Calculated properties

Crystal	Symmetry	System	Method	Remark	Static dielectric constant
Na3TaSe3S	#8	-	DFT (r2SCAN)	-	6
CaHOF	#160	+1.6% (0001) biaxial strain	DFT (r2SCAN)	-	5
K2Li2SnTe4	#21	-	DFT-PBEsol	doubtful	13
scandium tribromide	#221	-	DFT (r2SCAN)	-	32